r2SCAN+U predicts that CoAl2BO6 (Pnma) (no spin) has a heat of formation of -2.62 eV/atom.
r2SCAN+rVV10 gives Sr3SbO (Pm-3m) a heat of formation of -1.76 eV/atom.
DFT (r2SCAN) predicts that GaS (P2/m) has a heat of formation of -0.74 eV/atom. In experiments on GaS (P63/mmc), the formation enthalpy is -209.3 kJ/mol (298 K).
DFT (PBEsol) gives Mg2HfRh2Ag (P4/mmm) a heat of formation of -0.60 eV/atom.
hybrid DFT (HSE06) predicts that SrLaNb2O3N3 (P1) has a heat of formation of -2.17 eV/atom.
DFT (r2SCAN) predicts that Y2Cr3O12 (C222) has a heat of formation of -2.41 eV/atom.
r2SCAN+U gives CaCo2Sb2O8 (Cmce) a heat of formation of -1.70 eV/atom.
HSE06+D3 predicts that RbLiHgTe2 (Pnma) has a heat of formation of -0.86 eV/atom.
DFT (PBEsol) predicts that Sn2AsTe (R-3m) has a heat of formation of -0.15 eV/atom.
r2SCAN+rVV10 gives PbSn3O8 (P2) a heat of formation of -1.70 eV/atom.
DFT (r2SCAN) gives PrNi2B2C (I4/mmm) a heat of formation of -0.47 eV/atom.
r2SCAN+rVV10 predicts that RbTaS2 (P6_3/mmc) has a heat of formation of -1.31 eV/atom.
r2SCAN+rVV10 gives NaVCl6 (C2/c) a heat of formation of -1.46 eV/atom.
r2SCAN+rVV10 predicts that TaOF3 (I4/m) has a heat of formation of -3.40 eV/atom.
DFT (r2SCAN) gives Li3Y13O10N6 (R3m) a heat of formation of -2.68 eV/atom.
hybrid DFT (HSE06) gives AcN (Fm-3m) a heat of formation of -1.10 eV/atom.
DFT (r2SCAN) gives chalcopyrite ZnGeN2 a heat of formation of -0.32 eV/atom.
r2SCAN+rVV10 predicts that InGaS2 (P2/m) has a heat of formation of -0.68 eV/atom.
DFT (PBEsol) predicts that ScNbC2 (R-3m) has a heat of formation of -0.68 eV/atom.
DFT (r2SCAN) predicts that AgGa2AsS2 (Pnnm) has a heat of formation of -0.54 eV/atom.
r2SCAN+rVV10 gives Cu3HfTe3I (R3m) a heat of formation of -0.42 eV/atom.
DFT (r2SCAN) predicts that Li4Cu3Ge2C6 (P3) has a heat of formation of -0.07 eV/atom.
r2SCAN+rVV10 gives Th3Sn2S3 (I4/mmm) a heat of formation of -1.59 eV/atom.
r2SCAN+rVV10 gives Hg2TeF5 (Cm) a heat of formation of -1.76 eV/atom.